Computed values

| Compound | Symmetry | Method | Result |
|---|---|---|---|
| Sr2NbN3 | Cmc21 | r2SCAN meta-GGA | computed E_gap 2.78 eV |
| LiSbP2Se6 | P21 | r²SCAN+rVV10 | volume per atom 24.4 A^3/atom |